Simulation summary

According to RPA+ on r²SCAN's orbitals, interstitial Co (Co_i) diffusion in polar orthorhombic hafnium oxide (q=0, unpaired electrons: 1) (remark: this method missed its lab check) has a barrier height for migration in the [0 0 1] direction of 1.54 eV.
According to HSE, Si-vacancy-assisted migration of Si-site Ga in 3C-silicon carbide (q=-2, unpaired electrons: 3) (remark: The lowest form has the vacancy as far from the guest as the definition allows, so they may repel, and be kept together only by the definition; If the spin changes on the way, to 1 unpaired electrons, the barrier in r2SCAN could be as low as 3.69 eV; If the spin changes on the way, to 1 unpaired electrons, the barrier in HSE06 could be as low as 3.60 eV; this method missed its lab check) has a three-dimensional diffusion barrier of 3.88 eV.
According to r²SCAN, O migration by the vacancy mechanism in Si (Fd-3m) (diamond-cubic, on Si's site, paired with a vacancy of Si, charge -1, unpaired electrons: 1) (remark: The program warned of excitonic_instability at the lowest form or on the highest hop, so an electronic state may not be the lowest; In HSE06 the form with 3 unpaired electrons is 0.09 eV lower, and its own barrier is 2.28 eV) has a three-dimensional migration energy of 1.73 eV and a highest transition state energy for dopant hopping of 1.68 eV.
According to HSE, F migration by the interstitial mechanism in In2O3 (bixbyite, charge -1) (remark: this method missed its lab check) has a three-dimensional diffusion barrier of 1.78 eV.
At the HSE level, Zn migration by the interstitial mechanism in HfZrO4 (ordered ferroelectric, charge +2) (remark: this method missed its lab check) shows a barrier height for migration in the [1 0 0] direction of 1.62 eV.
According to HSE, O-vacancy-assisted migration of O-site S in anatase titanium dioxide (q=+2) has a three-dimensional migration energy of 2.00 eV.
According to HSE, interstitial Cr (Cr_i) diffusion in α-quartz germanium dioxide (q=+2, unpaired electrons: 4) has a ΔE_m ([0 0 1] direction) of 0.38 eV.
According to RPA+ on r²SCAN's orbitals, F migration by the vacancy mechanism in BaF2 (fluorite-type, charge +1) has a migration barrier for a nearest-neighbor hop of 3.10 Å of 0.39 eV.
At the RPA+ on r²SCAN's orbitals level, C migration by the vacancy mechanism in AlN (wurtzite, on N's site, paired with a vacancy of N, charge 0) (remark: this method missed its lab check) shows an E_mig (within the (0 0 1) plane) of 5.08 eV.
At the HSE06 on a learned potential's paths level, Vac_O migration in cubic lutetium stannate (Fd-3m) (ion charge: -2, path: the easiest) shows an E_m of 0.73 eV.
According to HSE, interstitial H (H_i) diffusion in tetragonal zirconia (q=+1) has a three-dimensional migration energy of 0.36 eV.
According to HSE, interstitial N (N_i) diffusion in cadmium telluride (q=0, unpaired electrons: 1) (remark: The search reached its limit of time before it had tried every likely hop, so a lower path is likelier than usual) has a three-dimensional migration energy of 0.96 eV.
According to r²SCAN, interstitial Au (Au_i) diffusion in ordered zinc-blende In0.5Ga0.5As (q=+1) has an E_mig within the (0 0 1) plane of 0.48 eV and an upper bound for the barrier height of long-range 3-D migration of 0.52 eV.
According to r²SCAN, Ga-vacancy-assisted migration of Ga-site Sn in β-gallium oxide (q=-2) (remark: r2SCAN's barrier changed by -0.33 eV from the smaller supercell to the larger, so it may not be converged in the cell's size; this method missed its lab check) has a barrier height for migration in the [0 1 0] direction of 2.80 eV.
According to r²SCAN, F migration by the interstitial mechanism in HfSiO4 (I41/amd) (zircon-type, charge +1) has a ΔE_m ([1 0 0] direction) of 1.71 eV and an upper bound for the barrier height of long-range 3-D migration of 1.85 eV.
According to r²SCAN, O-vacancy-assisted migration of O-site S in wurtzite beryllium oxide (q=+2) has an E_mig within the (0 0 1) plane of 2.56 eV, a highest transition state energy for dopant hopping of 1.01 eV and an upper bound for the barrier height of long-range 3-D migration of 2.82 eV.
According to HSE, interstitial F (F_i) diffusion in germanium (q=-1) has a three-dimensional migration energy of 0.66 eV.
At the CCSD(T) embedded in RPA+ level, interstitial Zn (Zn_i) diffusion in gallium phosphide (q=0) (remark: The program warned of gap_may_close; The region's orbitals weren't clearly set apart from the rest in both structures, so the two regions may not be alike) shows a three-dimensional diffusion barrier of 1.13 eV.
According to r²SCAN, interstitial K (K_i) diffusion in hexagonal lanthanum oxide (q=+1) has an E_mig within the (0 0 1) plane of 1.17 eV and an upper bound for the barrier height of long-range 3-D migration of 2.75 eV.
At the r²SCAN level, Cr migration by the interstitial mechanism in InP (F-43m) (zinc-blende, charge +1, unpaired electrons: 5) shows a three-dimensional migration energy of 0.78 eV.
According to HSE06 on a learned potential's paths, Vac_Sb migration in rhombohedral antimony selenide (R-3m) (ion charge: 3, path: the easiest) has an E_m of 0.65 eV.
At the r²SCAN on a learned potential's paths level, Vac_N migration in monoclinic Sc5HfN5 (C2/m) (path: the easiest) shows an E_m of 3.85 eV.
According to CCSD(T) embedded in RPA+, interstitial Cl (Cl_i) diffusion in zinc telluride (q=+1) (remark: The final single points moved r2SCAN's barrier by -0.15 eV, so it depends on the k-points, or on which electronic state a run finds; this method missed its lab check) has a three-dimensional diffusion barrier of 0.55 eV.
At the r²SCAN level, Si migration by the vacancy mechanism in Rh (Fm-3m) (fcc, on Rh's site, paired with a vacancy of Rh) shows a three-dimensional migration energy of 1.15 eV, a highest transition state energy for dopant hopping of 0.43 eV, a Q (diffusion) of 2.86 eV, a vacancy formation energy of 1.81 eV and a solute-vacancy binding energy (positive = attractive) of 0.09 eV.
At the r²SCAN level, interstitial N (N_i) diffusion in diamond-cubic carbon (q=0, unpaired electrons: 1) shows a three-dimensional diffusion barrier of 1.92 eV.
At the r²SCAN on a learned potential's paths level, interstitial Al (Al_i) diffusion in titanium aluminum carbide 312 MAX phase (path: the easiest) shows an E_m of 0.20 eV.
According to RPA+ on r²SCAN's orbitals, interstitial Li (Li_i) diffusion in garnet YAG (q=+1) (remark: this method missed its lab check) has a three-dimensional diffusion barrier of 0.28 eV.
At the HSE level, interstitial Al (Al_i) diffusion in α-quartz silica (q=+3) (remark: this method missed its lab check) shows a barrier height for migration in the [0 0 1] direction of 0.17 eV.
According to r²SCAN, O-vacancy-assisted migration of O-site C in zircon-type ZrSiO4 (q=0) (remark: In r2SCAN a form with the empty site further from the guest, or the host further rearranged, lies up to 0.8 eV below the lowest compact form) has a ΔE_m ([1 0 0] direction) of 1.89 eV and an upper bound for the barrier height of long-range 3-D migration of 2.21 eV.
According to RPA+ on r²SCAN's orbitals, Vac_K migration in rock-salt potassium bromide (q=-1) has a migration barrier for a nearest-neighbor hop of 4.67 Å of 0.68 eV.
At the r²SCAN+rVV10 on a learned potential's paths level, Vac_Sb migration in cubic ordered In0.75Ga0.25Sb (P-43m) (ion charge: -3, path: the easiest) shows an E_m of 1.82 eV.
According to r²SCAN, Zn-vacancy-assisted migration of Zn-site Ti in zinc oxide (q=0) (remark: this method missed its lab check) has an E_mig (within the (0 0 1) plane) of 1.39 eV.